First-principles data

YAg2ScS4 (space group P2/m); r2SCAN meta-GGA; E_f -1.45 eV per atom